Computed values

a (111) superlattice of rock-salt MgO and BeO (5 and 1 cation planes in turn, stress-free) was studied in HSE06 on r2SCAN+rVV10 geometries (remark: not checked against measurements), where its total energy referenced to 0.833 NaCl-type MgO plus 0.167 wurtzite-type BeO equals 147.5 meV per formula unit.